[GGA-PBE] Ni2GeSi (space group Pmc21), (010) surface, 11.5 Å film: surface energy γ = 1.89 J/m^2
[LDA] intermetallic RuNiAl2(110) slab (space group #123), 6.3 Å film: electronic density of states near the Fermi level (within about 0.2 eV) = 0.490 states/eV per atom
[r²SCAN+rVV10] B20 NiSi (space group P213), (001) surface, 6.7 Å film (remark: doubtful: it includes the strain energy of another functional's geometry): surface energy γ = 1.22 J/m^2
[r²SCAN] gallium aluminum arsenide (GaAl2As3) (space group #119), substitutional S impurity at the As site (next to 2 Al and 2 Ga), 16.7% S: calculated largest Eg near the Fermi energy = 1.342 eV, calculated gap between the highest occupied and lowest unoccupied levels = 0.000 eV
[r²SCAN] hcp Mg, Ag on a lattice site, 2.78% Ag: electronic density of states near the Fermi level (within about 0.4 eV) = 0.351 states/eV per atom
[r²SCAN] Zn5S2Te3 (space group R3m): ΔEf = -0.66 eV per atom
[SevenNet-l3i5 (machine-learned potential)] Ge4CoSi11 (space group #8), middle pair: defect pairing energy (negative when pairing is favourable) = 0.192 eV
[HSE03] SnGeSb2SeTe4 (space group #8): calculated band gap = 0.00 eV